Simulation summary

When perovskite TiNdO3 is calculated with r2SCAN+U, the electron mass parallel to the c-axis is 1.6 mₑ, the me* along a is 2.5 mₑ and the me*[010] is 3.9 mₑ.

When AgCu2Pd5La2 [P4/mbm, No. 127] is calculated with r²SCAN, the ħω_p is 2.57 eV, the vF,rms is 3.71 ×10⁵ m/s, the product of resistivity and mean free path is 30.3 ×10⁻¹⁶ Ω m², the smallest principal plasma frequency is 2.24 eV, the maximum plasma frequency is 3.12 eV and the ρ0λ along the best axis is 22.9 ×10⁻¹⁶ Ω m².